First-principles data

Calculations on the cleavage of the Ge–Ge bond in GeH2F-GeH3 (Ge cluster model) by HF in aqueous solution (3 added explicit waters, c(etchant) = 1 mol/L, along the associative path) with B3LYP-D4/C-PCM (remark: this method missed its lab check; ωB97M-V's barriers for Ge and SiGe are far above those from measured etch rates) yield a rise in G at 25 °C evaluated between the same two points as the ωB97M-V barrier of 150.4 kJ mol⁻¹.